{"compound": "gaseous SiCl3(O2CH)⁻", "system": "doublet, anion of: trichloro(formato)silane", "method": "ωB97X-D3(BJ)", "shortest Si–Cl bond length (central atom to ligand) [angstrom]": 2.117, "center-to-ligand d_max(Si–Cl) [angstrom]": 2.263, "shortest Si–O bond length (central atom to ligand) [angstrom]": 1.708, "center-to-ligand d_max(Si–O) [angstrom]": 3.825, "smallest Cl–Si–Cl valence angle [degrees]": 97, "∠(Cl–Si–Cl)_max [degrees]": 159}
{"compound": "gaseous SiCl3(NMe2)", "method": "PBE0-D3(BJ)", "shortest center-to-ligand Si-Cl distance [angstrom]": 2.035, "r_max(Si–Cl), central atom to ligand [angstrom]": 2.049, "Si-L bond length (L bound through N) [angstrom]": 1.685, "IAO charge on the central Si [e]": 1.23, "central-atom Si charge from Bader charge analysis [e]": 3.01}